Computed values

Compound & Space group & Method & Remark & Result & experimental value \\
\hline
rhombohedral Cs2SrSi4 & R3 & r2SCAN & - & computed band gap 1.80 eV & - \\
antiperovskite Co3SnC & - & PBEsol & - & magnetic moment 0.29 μB/atom & - \\
Ta3Si & Pnma & r2SCAN & - & density 14.15 g/cm³; cohesive energy 7.62 eV/atom; states at Fermi level 0.348 per eV per atom & Ta3Si (PTi3 type, P42/n): density = 14.11 g/cm³ \\
SrCo2NbN3 & Cmcm & r2SCAN & - & density 5.77 g/cm³; energy above competing phases 214 meV/atom; cohesive energy 5.12 eV/atom; states at Fermi level 0.43 per eV per atom & - \\
3R-NbS2 & - & r2SCAN+rVV10 & - & volume 19.7 Å³/atom & - \\
monoclinic Bi2Mg10Te7(30-2) & C2 & r2SCAN+rVV10 & - & ionization potential 5.08 eV & - \\
orthorhombic Sr2CaH6 & Pnma & r2SCAN & - & volume 13.8 Å³/atom & - \\
monoclinic Y2RuO5 & P2_1/c & r2SCAN & the magnetic order is undecided & largest atomic moment 1.10 μB; magnetisation 0.25 T; size of the spin polarisation at Fermi level 100 %; lead of parallel spins over the best other order 0.0 meV per magnetic atom & - \\
monoclinic VCr2CoAs3 & P2_1/m & r2SCAN+rVV10 & - & largest atomic moment 2.97 μB; magnetisation 0.00 T; size of the spin polarisation at Fermi level 0.00 %; lead of parallel spins over the best other order -53 meV per magnetic atom & - \\
FePd3Ge4 & Pm & PBEsol & - & formation energy -0.41 eV/atom & - \\
CsBa3V7RuAs8 & C2 & r2SCAN & - & density 5.97 g/cm³; energy above competing phases 38 meV/atom; cohesive energy 4.21 eV/atom; states at Fermi level 0.18 per eV per atom & - \\
Ni4AlPSe4 & P3m1 & r2SCAN+rVV10 & - & density 6.12 g/cm³; energy above competing phases 79 meV/atom; cohesive energy 4.27 eV/atom & - \\